Calculated properties

crystal & space group & theory & remark & optical absorption edge at 1 μm⁻¹ (direct transitions only) [eV] & computed offset of the absorption onset above the band gap [eV] & optical absorption edge at 10 μm⁻¹ (direct transitions only) [eV] & direct absorption coefficient at 589 nm [per μm] & ideal PCE at 0.5 μm absorber thickness (direct transitions only) [%] \\
\hline
monoclinic CeBiCl6 & C2/m, #12 & r²SCAN+rVV10 shifted to the HSE06 gap & - & 6.28 & 2.01 & 7.38 & 0.00 & 0.0 \\
orthorhombic NaNpO2(OH)2 & P2_12_12_1, #19 & r²SCAN shifted to the HSE06 gap & - & 3.97 & 0.04 & 4.03 & 0.00 & 0.0 \\
trigonal K3Mg2NiF9 & P-3m1, #164 & r²SCAN+U shifted to the HSE06 gap & - & 7.01 & 0.40 & 8.18 & 0.00 & 0.0 \\
C18H14FNO4 & P21 & r²SCAN+rVV10 shifted to the HSE06 gap & - & 4.17 & 0.11 & 4.81 & 0.00 & 0.0 \\
hexagonal BaTcH9 & P6_3/mmc, #194 & r²SCAN shifted to the HSE06 gap & - & 4.94 & 0.44 & 5.46 & 0.00 & 0.0 \\
monoclinic CsHSO4 & P2_1/c, #14 & r²SCAN shifted to the HSE06 gap & - & 8.71 & 1.33 & 9.24 & 0.00 & 0.0 \\
monoclinic TlSeO3 & P2_1/c, #14 & r²SCAN shifted to the HSE06 gap & - & 3.09 & 0.28 & 3.25 & 0.00 & 3.2 \\
triclinic CaCoP2O7 & P-1, #2 & r²SCAN+U shifted to the HSE06 gap & - & 5.20 & 0.25 & 7.53 & 0.00 & 0.0 \\
monoclinic KScW2O8 & C2/c, #15 & r²SCAN shifted to the HSE06 gap & - & 4.90 & 0.21 & 5.07 & 0.00 & 0.0 \\
monoclinic Nd3Si2O8Cl & C2/c, #15 & r²SCAN shifted to the HSE06 gap & 4f levels left out & 7.15 & 0.30 & 7.46 & 0.00 & 0.0 \\
hexagonal Cd(OH)Cl & P6_3mc, #186 & r²SCAN+rVV10 shifted to the HSE06 gap & - & 4.58 & 0.52 & 5.58 & 0.00 & 0.0 \\
Ca10V6O25 & P-6 & r²SCAN shifted to the HSE06 gap & - & 3.81 & 0.03 & 5.53 & 0.00 & 0.2 \\